Calculated properties

KLi$_{2}$Mn$_{6}$O$_{12}$ [P$\bar{3}$] by PBE+U => lattice parameter a 9.331 Å, c-axis lattice parameter 2.918 Å